DFT results

Crystal & Space group & Case & Functional & Remark & Surface energy γ relative to the bulk crystal and gas-phase H$_2$ [J/m²] \\
\hline
SnSiGe2 & R3m & (11-20) surface, 6.2 Å film, hydrogen-capped & PET-MAD-S 1.6 (machine-learned potential) & - & 0.346 \\
hexagonal-diamond Ge & P63/mmc & (10-10) surface, 3.5 Å film, hydrogen-capped & GGA-PBEsol & - & 0.294 \\
zinc-blende SiC(110) slab & - & film thickness: 9.2 Å, termination: H & PET-MAD-S 1.6+D3(BJ) (machine-learned potential) & - & 0.281 \\
diamond cubic Si & Fd-3m & (110) surface, 5.8 Å film, hydrogen-capped & rSCAN & - & 0.112 \\
wurtzite SiGe & P63mc & (10-10) surface, 10.1 Å film, hydrogen-capped & GGA-PBEsol & - & 0.243 \\
SnGe$_4$Si(11$\bar{2}$0) slab & P3m1 & film thickness: 6.2 Å, termination: H & GGA-PBE & - & 0.248 \\
GeSi$_5$(11$\bar{2}$0) slab & P3m1 & film thickness: 3.9 Å, termination: H & GGA-PBE & - & 0.151 \\
ordered Sn$_{0.25}$Si$_{0.75}$(110) slab & C2/m & film thickness: 7.7 Å, termination: H & GGA-PBEsol & - & 0.262 \\
SnSi$_2$Ge$_3$(010) slab & Imm2 & film thickness: 12.1 Å, termination: H & GGA-PBEsol & - & 0.272 \\
ordered Si$_{0.5}$Sn$_{0.5}$(0001) slab & P$\bar{6}$m2 & film thickness: 21.1 Å, termination: H & GGA-PBE & - & 0.420 \\
Ge$_2$Si(11$\bar{2}$0) slab & P3m1 & film thickness: 4.0 Å, termination: H & r²SCAN & doubtful: it includes the strain energy of another functional's geometry & 0.256 \\
Ge4Si & C2/m & (100) surface, 5.7 Å film, hydrogen-capped & LDA & doubtful: it includes the strain energy of another functional's geometry & 0.159 \\
lonsdaleite (C) & - & (10$\bar{1}$1)-oriented surface, film thickness: 8.7 Å, termination: H & GGA-PBE & - & -0.951 \\
GeSi3 & P2/m & (001) surface, 20.1 Å film, hydrogen-capped & MACE-MPA-0 (machine-learned potential) & - & 0.115 \\
Si$_3$GeSn$_2$(100) slab & Imm2 & film thickness: 6.2 Å, termination: H & revPBE & doubtful: it includes the strain energy of another functional's geometry & 0.246 \\
ordered Sn$_{0.5}$Ge$_{0.5}$(100) slab & Pmma & film thickness: 10.8 Å, termination: H & GGA-PBEsol & - & 0.344 \\